DFT results

r2SCAN+rVV10 predicts that perovskite SrHfO3 with 2 Bi for Sr and 1 Sr vacancy in 8 formula units (lowest arrangement found, stress-free, space group Pm) (remark: not checked against measurements) has an average Sr bond length of 2.675 Å, a minimum bond length around Sr of 2.487 Å, an ECN of Sr of 8.3, a maximum displacement of strontium atoms from their ideal sites of 0.20 Å, an average Bi bond length of 2.362 Å and a minimum bond length around Bi of 2.269 Å. r2SCAN+rVV10 gives perovskite (SrHfO₃)_8 containing 1 substitutional Ge at Hf positions (stress-free, space group R-3) (remark: not checked against measurements; functionals give different space groups) an average Sr bond length of 2.718 Å, a minimum bond length around Sr of 2.493 Å, an ECN of Sr of 9.1, a maximum displacement of strontium atoms from their ideal sites of 0.12 Å, an average Hf bond length of 2.069 Å and a minimum bond length around Hf of 2.048 Å.